Calculated properties

| compound | space group | system | functional | remark | result |
|---|---|---|---|---|---|
| cubic CrMn4W | F-43m | substitutional nickel impurity at the chromium site, 1/4 substitution | HISS | - | DOS near EF (about ±0.4 eV) 0.642 states/eV per atom |
| orthorhombic CoGeZr(001) surface | Pnma | film thickness 3.6 Å | LDA | - | work function 3.81 eV |
| Bi2Te3 (dibismuth tritelluride) | - | neutral tellurium vacancy defect (site 3 of 3) in a sheet, 30-atom supercell | HSE06 | - | ionization energy 5.09 eV |
| tetragonal MnNi3(100) surface | I4/mmm | film thickness 7.0 Å | HSE06 | - | magnetic moment 1.61 μB/atom |
| Ca12Sn3SiO4 | Im-3m | - | MACE-MPA-0 (machine-learned potential) | - | E_f -1.65 eV atom⁻¹ |
| hexagonal InKO2 | P63/mmc | - | MACE-MPA-0+D3(BJ) (machine-learned potential) | - | wavenumber of the lowest-lying optical phonon at the Brillouin zone centre (negative if imaginary) 51.75 cm^-1 |
| tetragonal BaLa2O2(101) surface | I4/mmm | film thickness 8.1 Å | PBEsol | - | surface formation energy 0.56 J/m^2 |
| La2Ir2Pt2P3 | I-4m2 | neutral La vacancy, 36-atom cell, from the pure elements | PBEsol | doubtful: it relaxed to a cell whose proportions differ from the given one's by over 8% | energy of formation 4.64 eV |
| cubic CoCuInSc | F-43m | neutral copper-on-scandium antisite, 32-atom simulation cell, with respect to the elemental phases | r2SCAN | doubtful | energy of formation 2.18 eV |
| rhombohedral GaMg2(10-10) surface | R32 | film thickness 4.6 Å | HSE06 | doubtful: it includes the strain energy of another functional's geometry | surface formation energy 0.74 J/m^2 |
| rhombohedral La2MgO6Sn(11-20) surface | R-3 | film thickness 11.4 Å | HSE06 | - | ⟨dNN⟩ 2.085 Å; film thickness measured between the outermost atomic centers 10.62 Å; smallest interatomic separation 1.983 Å |
| Au4Mg3Y2 | - | (10-10) film, about 8 Å thick, orientation given in the ordered crystal's axes, with palladium in place of the outermost gold | r2SCAN | - | DOS near EF (about ±0.2 eV) 0.502 states/eV per atom |